Calculated properties

Ru(0001) slab, initially bare, with I surface coverage of 4.0 atoms per square nanometre, 0.76 nm² cell; r2SCAN+rVV10 (remark: from a provisional projection); mean I-Ru ICOHP (added I bonded to 3 Ru, in an fcc hollow): -1.77 eV; mean I-Ru bond order ICOBI (added I bonded to 3 Ru, in an fcc hollow): 0.32